At the DFT (LDA) level, monoclinic CsRbLiSb (P2_1/m, No. 11) (remark: doubtful: it includes the strain energy of another functional's geometry) shows an E_mix (ref. Cs2LiSb and Rb2LiSb, both Cmcm) of -1.49 meV per atom.